DFT results

With transition-state theory on RPBE, we obtain for an isolated Cu adatom on Co(0001) covered with 0.25 ML of S (remark: not checked against measurements; the added element's arrangement is assumed) an adatom hop rate per path along the easy diffusion direction at 25 °C of 5000 s⁻¹, an adatom hop rate per path along the easy diffusion direction at 100 °C of 280000 s⁻¹, an adatom hop rate per path along the easy diffusion direction at 250 °C of 2.7e+07 s⁻¹ and an adatom hop rate per path along the easy diffusion direction at 400 °C of 3.4e+08 s⁻¹.
Calculations on an isolated Ru adatom on Mo(110) with 25% Al in the top layer with transition-state theory on PBEsol with r2SCAN+rVV10's prefactor (remark: not checked against measurements; the added element's arrangement is assumed) yield an adatom hop rate per path along the easy diffusion direction at 25 °C of 1.2e-05 s⁻¹, an adatom hop rate per path along the easy diffusion direction at 100 °C of 0.033 s⁻¹, an adatom hop rate per path along the easy diffusion direction at 250 °C of 280 s⁻¹ and an adatom hop rate per path along the easy diffusion direction at 400 °C of 42000 s⁻¹.
Calculations on a single Cu adatom on 1 ML pseudomorphic Ir/Ru(0001) with transition-state theory on r2SCAN+rVV10 (remark: not checked against measurements; the added element's arrangement is assumed; only a scale, as the barrier is under 3 kT) yield an adatom hop rate per path along the easy diffusion direction at 250 °C of 1e+11 s⁻¹ and an adatom hop rate per path along the easy diffusion direction at 400 °C of 2e+11 s⁻¹.
Calculations on an isolated Ru adatom on W(100) with transition-state theory on r2SCAN+rVV10 (remark: this method missed its lab check on barriers; the slab's magnetism may be an artefact) yield an adatom hop rate per path along the easy diffusion direction at 25 °C of 3.2e-13 s⁻¹, an adatom hop rate per path along the easy diffusion direction at 100 °C of 3.2e-08 s⁻¹, an adatom hop rate per path along the easy diffusion direction at 250 °C of 0.016 s⁻¹ and an adatom hop rate per path along the easy diffusion direction at 400 °C of 23 s⁻¹.
With transition-state theory on r2SCAN+rVV10, we obtain for a single W atom adsorbed on bare Si(100) in the p(2×2) asymmetric-dimer reconstruction (remark: this method missed its lab check on barriers; it lies within the top layers, so is no ordinary adatom; assumes that the spin changes freely along the path) an adatom hop rate per path along the easy diffusion direction at 25 °C of 4.5e-21 s⁻¹, an adatom hop rate per path along the easy diffusion direction at 100 °C of 2.3e-14 s⁻¹, an adatom hop rate per path along the easy diffusion direction at 250 °C of 1.1e-06 s⁻¹ and an adatom hop rate per path along the easy diffusion direction at 400 °C of 0.019 s⁻¹.
With transition-state theory on PBEsol, we obtain for a single Co adatom on a monolayer of Co adopting the in-plane lattice of Cu(111) (remark: not checked against measurements; the added element's arrangement is assumed) an adatom hop rate per path along the easy diffusion direction at 25 °C of 2.1e+10 s⁻¹ and an adatom hop rate per path along the easy diffusion direction at 100 °C of 5.7e+10 s⁻¹.
With transition-state theory on rev-vdW-DF2 with r2SCAN+rVV10's prefactor, we obtain for a single W adatom on bare ZrN(100) (remark: the same calculation in r2SCAN+rVV10 missed its lab check on barriers; the program warned about an electronic state) an adatom hop rate per path along the easy diffusion direction at 25 °C of 3.1e-15 s⁻¹, an adatom hop rate per path along the easy diffusion direction at 100 °C of 8e-10 s⁻¹, an adatom hop rate per path along the easy diffusion direction at 250 °C of 0.0012 s⁻¹ and an adatom hop rate per path along the easy diffusion direction at 400 °C of 3.0 s⁻¹.
Calculations on an Ir self-adatom on Ir(111) with 25 at.% Ni in the outermost layer with transition-state theory on r2SCAN+rVV10 with PBEsol's prefactor (remark: not checked against measurements; the slab's magnetism may be an artefact; the added element's arrangement is assumed) yield an adatom hop rate per path along the easy diffusion direction at 25 °C of 86 s⁻¹, an adatom hop rate per path along the easy diffusion direction at 100 °C of 11000 s⁻¹, an adatom hop rate per path along the easy diffusion direction at 250 °C of 2.9e+06 s⁻¹ and an adatom hop rate per path along the easy diffusion direction at 400 °C of 6.3e+07 s⁻¹.
Calculations on an adsorbed Ru monomer on clean θ-TaN(0001) (Ta-terminated) with transition-state theory on RPBE with rev-vdW-DF2's prefactor (remark: the same calculation in r2SCAN+rVV10 missed its lab check on barriers) yield an adatom hop rate per path along the easy diffusion direction at 25 °C of 560000 s⁻¹, an adatom hop rate per path along the easy diffusion direction at 100 °C of 1.2e+07 s⁻¹, an adatom hop rate per path along the easy diffusion direction at 250 °C of 4.1e+08 s⁻¹ and an adatom hop rate per path along the easy diffusion direction at 400 °C of 2.9e+09 s⁻¹.
Calculations on a single Cr adatom on monolayer MoS2 with transition-state theory on r2SCAN+rVV10 (remark: this method missed its lab check on barriers) yield an adatom hop rate per path along the easy diffusion direction at 25 °C of 1.9e+08 s⁻¹, an adatom hop rate per path along the easy diffusion direction at 100 °C of 1.4e+09 s⁻¹, an adatom hop rate per path along the easy diffusion direction at 250 °C of 1.4e+10 s⁻¹ and an adatom hop rate per path along the easy diffusion direction at 400 °C of 5.1e+10 s⁻¹.
With transition-state theory on HSE06//r2SCAN+rVV10 with r2SCAN+rVV10's prefactor, we obtain for a single Cu adatom on monolayer WSe2 (remark: the same calculation in r2SCAN+rVV10 missed its lab check on barriers; only a scale, as the barrier is under 3 kT) an adatom hop rate per path along the easy diffusion direction at 100 °C of 3.3e+11 s⁻¹, an adatom hop rate per path along the easy diffusion direction at 250 °C of 7.3e+11 s⁻¹ and an adatom hop rate per path along the easy diffusion direction at 400 °C of 1.1e+12 s⁻¹.
Calculations on an isolated Mo adatom on Ta(110) with 25% Sn in the top layer with transition-state theory on RPBE with r2SCAN+rVV10's prefactor (remark: not checked against measurements; the added element's arrangement is assumed) yield an adatom hop rate per path along the easy diffusion direction at 25 °C of 4.4e-14 s⁻¹, an adatom hop rate per path along the easy diffusion direction at 100 °C of 8.4e-09 s⁻¹, an adatom hop rate per path along the easy diffusion direction at 250 °C of 0.0090 s⁻¹ and an adatom hop rate per path along the easy diffusion direction at 400 °C of 20 s⁻¹.
With transition-state theory on RPBE with rev-vdW-DF2's prefactor, we obtain for one molybdenum atom adsorbed on the bare (001) face of β-phase Mo₂N (remark: the same calculation in r2SCAN+rVV10 missed its lab check on barriers; the adatom is metastable, as it's lower once it enters or rearranges the surface) an adatom hop rate per path along the easy diffusion direction at 25 °C of 150 s⁻¹, an adatom hop rate per path along the easy diffusion direction at 100 °C of 16000 s⁻¹, an adatom hop rate per path along the easy diffusion direction at 250 °C of 3.2e+06 s⁻¹ and an adatom hop rate per path along the easy diffusion direction at 400 °C of 6.1e+07 s⁻¹.
With transition-state theory on PBEsol with r2SCAN+rVV10's prefactor, we obtain for a single Ag adatom on Al(111) (remark: the same calculation in r2SCAN+rVV10 missed its lab check on barriers; only a scale, as the barrier is under 3 kT) an adatom hop rate per path along the easy diffusion direction at 25 °C of 1e+11 s⁻¹, an adatom hop rate per path along the easy diffusion direction at 100 °C of 1.7e+11 s⁻¹, an adatom hop rate per path along the easy diffusion direction at 250 °C of 3.2e+11 s⁻¹ and an adatom hop rate per path along the easy diffusion direction at 400 °C of 4.4e+11 s⁻¹.
With transition-state theory on r2SCAN+rVV10 with PBEsol's prefactor, we obtain for a single Rh adatom on Rh(111) with Ge in a quarter of its top layer (remark: not checked against measurements; the slab's magnetism may be an artefact; the added element's arrangement is assumed) an adatom hop rate per path along the easy diffusion direction at 25 °C of 130 s⁻¹, an adatom hop rate per path along the easy diffusion direction at 100 °C of 16000 s⁻¹, an adatom hop rate per path along the easy diffusion direction at 250 °C of 3.8e+06 s⁻¹ and an adatom hop rate per path along the easy diffusion direction at 400 °C of 7.9e+07 s⁻¹.